Computed values

Compound; Case; Functional; Remark; Ta 4f7/2 binding-energy shift excluding final-state relaxation, relative to Ta coordinated to 5 F in gaseous TaF5 [eV]
pristine (0001) facet of α-phase Al2O3; Ta atom (bonded to 5 F, and to 3 O of the surface) of intact adsorbed TaF5, adsorbed at a surface density of 0.73 × 10¹⁴ per cm²; r²SCAN ΔSCF on r²SCAN+rVV10 geometries; "not checked against measurements; less sure for a transition metal in a compound"; -0.51